First-principles data

the gas-phase reaction Ru(EtCp)2 → Ru(cyclo[C(CH2)CHCHCHCH])(EtCp) + CH3 was studied in rev-vdW-DF2//PBE0-D3(BJ) (remark: not checked against measurements), where its reaction enthalpy at 298 K equals 320.3 kJ mol⁻¹. Within HSE06 ΔSCF on r2SCAN+rVV10 geometries, a C atom (in C2H6N; bonded to 3 H and N; one of 2 alike) of the adsorbed product of the step Hf(NMe2)4 → Hf(NMe2)3* + NMe2* on bare Ge(100), with buckled dimers (p(2×2)) (coverage 0.78 per nm²) (remark: not checked against measurements; the product may have lower forms) is found to have a C 1s BE shift from C attached to 3 H and one N in TDMAHf vapor of -1.02 eV. A Si atom (bonded to 3 O at 1.65 to 1.75 Å and 1 Hf at 2.68 Å; 1.4 Å from the defect's centre; 0.3 Å into the amorphous SiO2 from the interface) at an O vacancy (charge -2; 0.3 Å into the orthorhombic Hf0.5Zr0.5O2 from the interface) in a stack of orthorhombic Hf0.5Zr0.5O2(100) on amorphous SiO2 was studied in HSE06 (remark: one small model of the interface; the alloy is an ordered stand-in), where its q_IAO(Si) in the ground state equals 0.91 e. Within r2SCAN ΔSCF, an O atom (neighbours Ga at 1.86 Å (which has 4 O), Ga at 1.89 Å (5 O), Ga at 1.98 Å (4 O); 2.69 Å from the defect) at interstitial H (charge -1; as H on metal; nearest metals Ga at 1.6 Å, Ga at 2.3 Å, Ga at 2.6 Å, Ga at 2.7 Å and Ga at 3.1 Å) in amorphous Ga2O3 (remark: not checked against measurements; a learned potential made the glass; usually not the lowest form at this charge; includes a lasting rearrangement of the glass; without the cell's charged background, about 0.2 eV higher per unit of positive charge) is found to have an O 1s core-level binding energy shift relative to the O average in the defect-free film of 0.24 eV. The etch step (*O)2SiF2 + CHF3(g) → (*O)SiF3 + *OCHF2 (CHF3 breaking the Si-O back bond; once the site has reacted with 1 HF) on α-cristobalite SiO2(101) surface with 4.9 single silanols/nm² (1.63 nm² surface cell) was studied in transition-state theory on rev-vdW-DF2//r2SCAN+rVV10 (remark: r2SCAN+rVV10 missed its lab check on barriers), where its log10(r/s⁻¹) for barrier crossing per vacant site from the gas at 1 Torr and 25 °C equals -33.0, its log10(r/s⁻¹) for barrier crossing per vacant site from the gas at 1 Torr and 250 °C equals -18.2, its log10(r/s⁻¹) for barrier crossing per vacant site from the gas at 1 Torr and 600 °C equals -10.2, its common logarithm of the rate coefficient in s⁻¹ for crossing the barrier from the adsorbed state at 25 °C equals -25.6 and its common logarithm of the rate coefficient in s⁻¹ for crossing the barrier from the adsorbed state at 250 °C equals -9.7. the ionizing collision of an electron with a free CrO2I2 molecule producing CrOI2 + O⁺ + 2e was studied in ωB97M-V//ωB97X-D3(BJ) (remark: not checked against measurements; unsure, as CCSD(T) disagrees; the double hybrid and the other functionals disagree), where its 0 K thermochemical threshold energy equals 17.33 eV. Within HSE06 on r2SCAN geometries, an O atom (bonded to 1 In, 1 Ga and 1 Zn; 3.39 Å from the defect) at interstitial H (charge -1; as a hydroxyl; nearest metals In at 2.6 Å, Zn at 2.6 Å, Ga at 2.7 Å, In at 2.7 Å and In at 2.7 Å) in amorphous InGaZnO4 (a-InGaZnO4) (remark: such values missed their lab check; a learned potential made the glass; metals trap two of the electrons, and in HSE06 such forms are almost never as stable as charge +1) is found to have a ¹⁷O quadrupolar coupling constant C_Q of 5.24 MHz. Within r2SCAN+rVV10, Hf0.5Zr0.5O2 with the monoclinic P21/c structure and 6.25% cationic substitution by Ge (Hf15Zr15Ge2O64 SQS supercell, one configuration, matched to the polar phase's (111) plane at 0% biaxial strain, own lowest-energy orientation) (remark: not checked against measurements; the monoclinic phase is strongly distorted) is found to have an ε_r^S (static, mean) of 27.0, a clamped static ε_⊥, with the long axis at approx. 55° and the twofold axis at approx. 55° to the film normal and the normal within its acute angle of 22.7, a mean optical dielectric constant of 4.70, a lowest principal low-frequency permittivity at constant strain, electronic plus ionic of 16.8, an intermediate principal value of the clamped static dielectric tensor of 24.7 and a largest principal static relative permittivity ε^S of 39.4.